Calculated properties

1. the aqueous equilibrium [GeCl3(OH)2]⁻ + Cl⁻ + H⁺ ⇌ [GeCl4(OH)(H2O)]⁻: DLPNO-CCSD(T)/CBS//B3LYP-D4 plus ωB97M-V/SMD solvation with no outer waters and a literature proton hydration energy (remark: not checked against measurements, and ωB97M-V/SMD's mean absolute error on binding constants is 8.1 log units) log10 equilibrium constant (25 °C) -2.3
2. the gas-phase reaction Nb(CH3O)5 → NbO(CH3O)4 + CH3: PBE0-D3(BJ) (remark: not checked against measurements) ΔH_r(T = 298 K) 342.7 kJ/mol, ΔS_reaction (T = 298 K, P = 1 bar) 176 J/(mol K)
3. gaseous CO2, name: carbon dioxide: PBE0-D3(BJ)//ωB97X-D3(BJ) vertical ionization potential 13.74 eV, adiabatic ionization energy 13.64 eV
4. the gas-phase reaction Zr(NMe2)3(OMe) → Zr(NMe2)3 + OMe: PBE0-D3(BJ) interatomic distance from zirconium to the oxygen atom of the leaving ligand in the reactant 1.944 Å, summed Wiberg-Mayer bond order to the departing ligand 0.92, reciprocal of the compliance constant of the bond that breaks 343 N/m, Σq_Bader over the atoms of the leaving ligand, reactant state -0.68 e, vertical bond dissociation energy, electronic energy only 499 kJ/mol
5. AlTi2C (P63/mmc), cobalt interstitial migration: optB86b-vdW on r2SCAN geometries local magnetic moment on Co in the transition state 0.17 μ_B
6. pair of neutral Cu and Rb atoms in vacuum, lowest-lying state found, unrestricted orbitals: scalar-relativistic r2SCAN ⟨S²⟩ at 0.6 Å 2.06, ⟨S²⟩ at 0.7 Å 0.00, ⟨S²⟩ at 0.8 Å 0.00, ⟨S²⟩ at 0.9 Å 0.00, ⟨S²⟩ at 1 Å 0.00, ⟨S²⟩ at 1.1 Å 0.00
7. copper (Fm-3m), Mn-H pair (Mn on Cu's site and interstitial H), 3.13 Å pair in a 108-site cell, 3 host atoms common to both first shells, H–Cu coordination number 6: PBEsol on rescaled r2SCAN geometries (remark: not checked against measurements) pair binding energy (positive when binding is favorable) -0.035 eV
8. a-SiO2 surface at a coverage of 4.1 OH/nm², band of the bend of OH bonded to Si (mixed with the Si-O stretch of OH bonded to Si; motion of the slab's own bonds; the higher in wavenumber of 2 such; one mode per cell) at the reacting site before the step O-H* + Si(nPr)Cl3 → O-Si(nPr)Cl2* + HCl, computational cell 1.5 nm² in area: PBEsol (remark: such values missed their lab check in r2SCAN+rVV10; one small patch, and a learned potential made the glass; less sure, as it couples to atoms that were held) harmonic normal-mode frequency 852 1/cm
9. Ca_i in amorphous Si4O5N2, charge state q = +2, electron chemical potential at midgap, average over the cells' most stable sites: r2SCAN (remark: not checked against measurements; a learned potential made the glass) solution energy referenced to bulk Ca -1.59 eV, E_sol (ref. free Ca atom) -3.69 eV
10. gallium(III) arsenide (F-43m), recoiling As atom, one simulation of a primary knock-on atom with 4 bonds to gallium, 0 K cell of 144 atoms, launched with 13.1 eV roughly 3° off [100] and 52° from head-on toward a bonded neighbor, launch line passing 1.9 Å from the gallium atom 4.3 Å ahead: r2SCAN molecular dynamics residual As vacancy count 1, residual Ga vacancy count 0.00, final count of defect atoms (interstitials + shifted atoms + antisites) 2, number of atoms relocated to another lattice site of their own species 0.00, distance between the initial and final positions of the primary knock-on atom (PKA) 5.2 Å
11. the gas-phase dissociation BClI → BI + Cl: CCSD(T)//ωB97X-D3(BJ) (remark: not checked against measurements) bond dissociation energy (BDE) at 0 K 3.55 eV
12. CH3OH adsorbed on Mo(110) precovered with 7.1 F per nm², 1.12 nm² cell: RPBE//rev-vdW-DF2 (remark: the same calculation in rev-vdW-DF2 missed its lab check on clean surfaces) adsorption energy E_ads (negative = bound) -0.11 eV, adsorption energy difference from the bare surface (positive if weaker) 0.16 eV
13. amorphous InGaZnO4 of low density (5.24 g/cm³), O atom (bonded to 1 In and 2 Ga; 2.91 Å from the defect) at an O vacancy holding one H (charge +1; as H on metal; the missing O was bonded to 1 In, 1 Ga and 1 Zn; nearest metals Zn at 1.8 Å, In at 2.0 Å, Ga at 2.8 Å, Zn at 3.0 Å and Zn at 3.3 Å): LAK on r2SCAN geometries (remark: such values missed their lab check; a learned potential made the glass; the structure isn't a minimum in HSE06) ¹⁷O C_Q 4.98 MHz
14. ion-pair production in the gas phase (e + TiCl(NH2)2 → Ti(NH2)2⁺ + Cl⁻ + e): CCSD(T)//ωB97X-D3(BJ) (remark: not checked against measurements) reaction threshold energy from thermochemistry at 0 K 8.02 eV
15. silicon (Fd-3m), interstitial Co at the Lomer edge dislocation, Burgers vector 1/2⟨110⟩, line along ⟨110⟩, glide plane (001), core structure: 5/7 ring, one defect per 15.4 Å of line: dielectric-dependent r2SCAN hybrid on r2SCAN geometries (remark: the same calculation in r2SCAN missed its lab check; the crystal between the cell's cores is strongly sheared) binding energy to the dislocation in charge state +1 (positive = attractive) 0.25 eV
16. a rearranged form of amorphous Al2O3 with OH, after replacing 3.6 OH per nm² by F, 1.11 nm² cell: r2SCAN+rVV10 (remark: a rebuilt layer, which a real surface needn't reach; one patch of a glass that a learned potential made) number of severed backbonds in the slab cell 2
17. Ruddlesden-Popper Sr3Ti2O7 with 2 Al for Ti and 1 O vacancy in 2 formula units, lowest arrangement found, stress-free, space group Cmmm, the ideal Ruddlesden-Popper cell's axes a ≤ b: LDA (remark: the same calculation in r2SCAN+rVV10 missed its lab check) a-axis soft-mode frequency 187 1/cm, soft TO mode frequency for E ∥ b 187 1/cm, ω_soft (E ∥ c) 204 1/cm, soft-mode fraction of the ionic dielectric constant along a 0.20, Δε_soft/ε_ion along b 0.20, soft-mode dielectric strength normalised to the sum over all polar phonons (E ∥ c) 0.40
18. H3PO4 + Ge(OH)4 → H2O + P(O)(OH)2(OGe(OH)3) in aqueous solution, 1 M in pure H2O, no dissociation, no explicit solvent waters: PBE0-D3(BJ)/SMD//B3LYP-D4 (remark: checked against only a few measurements) reaction Gibbs energy Δ_rG at 25 °C 5.7 kJ/mol
19. the reaction AlH3(N(CH3)3)* → AlH2(N(CH3)3)* + H* on Al-terminated θ-CuAl2(001) precovered with 15.7 Al per nm², 1.46 nm² cell: rev-vdW-DF2 transition-state Al–H bond length for the bond being broken 2.52 Å, imaginary frequency of the transition state (magnitude, rigid slab) 246 1/cm, change in forward activation energy on including zero-point energy -0.05 eV
20. the first transition state in the aqueous oxidation of the Si-H bond of SiH(SiH3)2-H (a cluster model of silicon) by H2O2 with F⁻, 3 further explicit waters, etchant at 1 mol/L, its parts already together, multistep oxidation; at this point: Si-F forms: B3LYP-D4/C-PCM Si-H bond distance (bond to the leaving group) 1.484 Å, imaginary-mode frequency ν_i (magnitude) 112 1/cm, Si-F distance (forming bond) 2.219 Å, entering group–reaction centre–leaving group angle 80 degrees
21. bare C54 TiSi2(001) surface, 3-hexyne adsorbed, 1.57 nm² of surface per supercell: r2SCAN+rVV10 (remark: the adsorbed molecule has a nearly broken bond; the slab has a lower form) minimum interatomic distance between C of the adsorbed molecule and Si of the substrate surface 1.88 Å, minimum interatomic distance between C of the adsorbed molecule and Ti of the substrate surface 2.17 Å, max. intramolecular C-C elongation (adsorbed vs. gas phase) 22 %, total Bader charge of the adsorbed molecule -2.09 e
22. atomic H adsorbed on AlN(10-10), with one F on each top Al and one H on each top N, adsorbate surface density 1.08 × 10¹⁸ m⁻²: r2SCAN+rVV10 E_def(surface) 0.00 eV, adsorbate-surface interaction energy relative to the deformed fragments -0.11 eV, E_ads,nl (nonlocal dispersion part of the adsorption energy) -0.04 eV, ΔZPE_ads 0.03 eV, largest harmonic wavenumber of the adsorbed species 256 1/cm
23. dinickel silicide (Pnma), stoichiometric composition: r2SCAN + transition-state theory with r2SCAN vibrations (remark: this method missed its lab check on diffusion in compounds; a lower path may exist) activation energy for net-transport (not tracer) diffusion of Si along the a axis at 300 °C 2.83 eV, log₁₀ of the a-axis Si diffusivity for net mass transport (not the tracer diffusivity) in cm²/s at 100 °C -40.4, log₁₀ of the a-axis Si diffusivity for net mass transport (not the tracer diffusivity) in cm²/s at 300 °C -27.0, log₁₀ of the a-axis Si diffusivity for net mass transport (not the tracer diffusivity) in cm²/s at 400 °C -23.3, Arrhenius prefactor of the a-axis net-transport (non-tracer) diffusivity of Si 0.008 cm²/s, activation volume ΔV* of the net-transport diffusion coefficient of Si along a (not the tracer coefficient) 1.29 atomic volumes
24. the reaction AlH2I* → AlH2* + I* on Al/Co-terminated CoAl(110): harmonic transition-state theory on rev-vdW-DF2 (remark: this method missed its lab check on barriers; the saddle is mainly another motion than the bond's breaking) base-10 logarithm of the forward reaction rate constant in s⁻¹ at 200 °C 2.5, base-10 logarithm of the forward reaction rate constant in s⁻¹ at 300 °C 4.2, base-10 logarithm of the forward reaction rate constant in s⁻¹ at 400 °C 5.3, log10 k_b (s⁻¹ per site, unit coverages) at 300 °C 3.2, log10 of the reactive sticking coefficient at 300 °C 0.0